La2BaF8 (C2/m) by r2SCAN → electrons per atom (filled shells, Ba 5p) 5.9, band centre from the valence band top (filled shells, Ba 5p) -8.57 eV, electrons per atom (filled shells, La 5d) 0.9, band centre from the valence band top (filled shells, La 5d) -1.93 eV, electrons per atom (filled shells, La 4f) 0.2, band centre from the valence band top (filled shells, La 4f) -1.15 eV
SrMnIrAs2 (I-4m2) by r2SCAN → electrons per atom (filled shells, As 4p) 4.0, band centre from the Fermi level (filled shells, As 4p) -3.99 eV
GaAuBr5 (C2/c) by r2SCAN+rVV10 → electrons per atom (filled shells, Au 5d) 9.4, band centre from the Fermi level (filled shells, Au 5d) -3.77 eV, electrons per atom (filled shells, Ga 4s) 1.0, band centre from the Fermi level (filled shells, Ga 4s) -8.26 eV, electrons per atom (filled shells, Ga 4p) 1.6, electrons per atom (filled shells, Br 4p) 5.3
Ca3Pu2TaN6 (C2/m) by r2SCAN → electrons per atom (filled shells, Pu 6d) 1.6, band centre from the Fermi level (filled shells, Pu 6d) -3.94 eV, electrons per atom (filled shells, Pu 5f) 5.1, band centre from the Fermi level (filled shells, Pu 5f) -1.48 eV, electrons per atom (filled shells, Ta 5d) 2.7, band centre from the Fermi level (filled shells, Ta 5d) -4.24 eV
Cu2BaSi (Cmcm) by r2SCAN → electrons per atom (filled shells, Ba 5p) 6.0, band centre from the Fermi level (filled shells, Ba 5p) -14.11 eV, electrons per atom (filled shells, Cu 3d) 9.7, band centre from the Fermi level (filled shells, Cu 3d) -3.39 eV, electrons per atom (filled shells, Si 3p) 3.8, band centre from the Fermi level (filled shells, Si 3p) -3.12 eV
Al2NiTeO6 (C2/c) by r2SCAN+U → electrons per atom (filled shells, Ni 3d) 8.2, band centre from the valence band top (filled shells, Ni 3d) -3.04 eV, electrons per atom (filled shells, Al 3p) 0.7, band centre from the valence band top (filled shells, Al 3p) -4.13 eV, electrons per atom (filled shells, Te 5s) 1.5, band centre from the valence band top (filled shells, Te 5s) -8.46 eV
Ga3CuRh4 (Pmmm) by r2SCAN → electrons per atom (filled shells, Rh 4d) 8.4, band centre from the Fermi level (filled shells, Rh 4d) -2.65 eV, electrons per atom (filled shells, Cu 3d) 9.7, band centre from the Fermi level (filled shells, Cu 3d) -2.40 eV, electrons per atom (filled shells, Ga 4s) 1.0, band centre from the Fermi level (filled shells, Ga 4s) -7.72 eV
GdTiSbO6 (P312) by r2SCAN → electrons per atom (filled shells, Gd 5d) 1.0, band centre from the valence band top (filled shells, Gd 5d) -2.52 eV, electrons per atom (filled shells, Gd 4f) 7.1, band centre from the valence band top (filled shells, Gd 4f) -2.22 eV, electrons per atom (filled shells, Ti 3d) 1.9, band centre from the valence band top (filled shells, Ti 3d) -2.76 eV
UCrKO6 (P2_1/c) by r2SCAN+U → electrons per atom (filled shells, K 3p) 6.0, band centre from the valence band top (filled shells, K 3p) -11.93 eV, electrons per atom (filled shells, Cr 3d) 3.9, band centre from the valence band top (filled shells, Cr 3d) -4.02 eV, electrons per atom (filled shells, U 6d) 1.7, band centre from the valence band top (filled shells, U 6d) -3.85 eV
Ga8InRu3Y3 (Pm-3m) by r2SCAN → electrons per atom (filled shells, Y 4d) 2.3, band centre from the Fermi level (filled shells, Y 4d) -2.60 eV, electrons per atom (filled shells, Ru 4d) 7.4, band centre from the Fermi level (filled shells, Ru 4d) -2.03 eV, electrons per atom (filled shells, In 5s) 1.1, band centre from the Fermi level (filled shells, In 5s) -5.29 eV
Ti5NbPt2 (P-4m2) by r2SCAN → electrons per atom (filled shells, Ti 3d) 2.9, band centre from the Fermi level (filled shells, Ti 3d) -1.46 eV, electrons per atom (filled shells, Nb 4d) 4.4, band centre from the Fermi level (filled shells, Nb 4d) -1.96 eV, electrons per atom (filled shells, Pt 5d) 8.8, band centre from the Fermi level (filled shells, Pt 5d) -4.19 eV
IrRuMg4La2 (Amm2) by r2SCAN → electrons per atom (filled shells, La 5d) 2.6, band centre from the Fermi level (filled shells, La 5d) -2.08 eV, electrons per atom (filled shells, La 4f) 0.2, band centre from the Fermi level (filled shells, La 4f) -1.57 eV, electrons per atom (filled shells, Ru 4d) 7.8, band centre from the Fermi level (filled shells, Ru 4d) -1.87 eV
ordered LaPd2Ge1.5Si0.5 (P-4m2) by r2SCAN → electrons per atom (filled shells, La 5d) 2.1, band centre from the Fermi level (filled shells, La 5d) -2.51 eV, electrons per atom (filled shells, La 4f) 0.2, band centre from the Fermi level (filled shells, La 4f) -1.99 eV, electrons per atom (filled shells, Pd 4d) 9.2, band centre from the Fermi level (filled shells, Pd 4d) -3.70 eV
IrZr3Sc3Te2 (P-62m) by r2SCAN → electrons per atom (filled shells, Te 5s) 1.6, band centre from the Fermi level (filled shells, Te 5s) -13.14 eV, electrons per atom (filled shells, Te 5p) 4.3, band centre from the Fermi level (filled shells, Te 5p) -5.07 eV
Bi2LuO4I (P4/mmm) by r2SCAN → electrons per atom (filled shells, Bi 6p) 1.5, band centre from the valence band top (filled shells, Bi 6p) -3.83 eV, electrons per atom (filled shells, O 2p) 5.0, band centre from the valence band top (filled shells, O 2p) -2.92 eV, electrons per atom (filled shells, I 5p) 5.5, band centre from the valence band top (filled shells, I 5p) -1.58 eV
Sn3MgCs2Se8 (P2_12_12_1) by r2SCAN+rVV10 → electrons per atom (filled shells, Cs 5p) 6.0, band centre from the valence band top (filled shells, Cs 5p) -7.65 eV, electrons per atom (filled shells, Sn 5s) 1.3, band centre from the valence band top (filled shells, Sn 5s) -7.49 eV, electrons per atom (filled shells, Sn 5p) 2.1, electrons per atom (filled shells, Se 4p) 4.7
ZnIn2Ga8 (P4/mmm) by r2SCAN → electrons per atom (filled shells, Ga 4s) 1.2, band centre from the Fermi level (filled shells, Ga 4s) -5.69 eV, electrons per atom (filled shells, Ga 4p) 2.0, band centre from the Fermi level (filled shells, Ga 4p) -3.88 eV
Pd4ScSr2Sb3 (P-4m2) by r2SCAN → electrons per atom (filled shells, Sc 3d) 1.8, band centre from the Fermi level (filled shells, Sc 3d) -2.30 eV, electrons per atom (filled shells, Pd 4d) 9.4, band centre from the Fermi level (filled shells, Pd 4d) -3.33 eV, electrons per atom (filled shells, Sb 5s) 1.6, band centre from the Fermi level (filled shells, Sb 5s) -9.91 eV
SnGe2Se3 (P21/m) by r2SCAN+rVV10 → electrons per atom (filled shells, Sn 5s) 1.8, band centre from the valence band top (filled shells, Sn 5s) -6.00 eV, electrons per atom (filled shells, Sn 5p) 1.8, electrons per atom (filled shells, Ge 4s) 1.8, band centre from the valence band top (filled shells, Ge 4s) -7.18 eV, electrons per atom (filled shells, Ge 4p) 2.0
C20H16Br2Fe2 (P2_1/c) by r2SCAN+rVV10 → electrons per atom (filled shells, Fe 3d) 6.7, band centre from the valence band top (filled shells, Fe 3d) -0.71 eV, electrons per atom (filled shells, C 2p) 3.1, electrons per atom (filled shells, H 1s) 0.7, band centre from the valence band top (filled shells, H 1s) -7.12 eV, electrons per atom (filled shells, Br 4p) 5.1
ZrLi2Rb2Se4 (C2/m) by r2SCAN+rVV10 → electrons per atom (filled shells, Rb 4p) 6.0, band centre from the valence band top (filled shells, Rb 4p) -10.74 eV, electrons per atom (filled shells, Zr 4d) 2.6, electrons per atom (filled shells, Se 4p) 5.0, band centre from the valence band top (filled shells, Se 4p) -1.75 eV
Ag7Te3Se (Cm) by r2SCAN+rVV10 → electrons per atom (filled shells, Se 4p) 4.9, band centre from the Fermi level (filled shells, Se 4p) -3.04 eV
BiEuRb (P4/nmm) by r2SCAN+rVV10 → electrons per atom (filled shells, Rb 4p) 6.0, band centre from the valence band top (filled shells, Rb 4p) -12.82 eV, electrons per atom (filled shells, Eu 5d) 1.3, electrons per atom (filled shells, Eu 4f) 6.9, band centre from the valence band top (filled shells, Eu 4f) -0.08 eV, electrons per atom (filled shells, Bi 6s) 1.6
Cu2Au8In (C2/m) by r2SCAN → electrons per atom (filled shells, In 5p) 2.4, band centre from the Fermi level (filled shells, In 5p) -4.39 eV